First-principles data

MACE-MPA-0 (machine-learned potential) gives P substituting for C in Ti2VCN2 (space group I4mm) (1 in 5) a substitution energy of 1.2 eV.
MS0 predicts that NbGeAs (space group #129) has a computed band gap of 0.0 eV.
r²SCAN predicts that Ge_N (5-fold site) in Rb2N3I (space group #127) (1-in-12 replacement) has a net spin moment of the cell of 1 μB and a largest spin moment on one atom of 0.139 μB.
GGA-PBEsol gives A15 Mo3Ge (space group Pm-3n) a density of states within about 0.4 eV of the Fermi level of 0.490 states/eV per atom.